Computed values

At the SCAN level, WHfO4 [P2_1/c, monoclinic] shows a net magnetic moment μ of 0.00 μB per atom.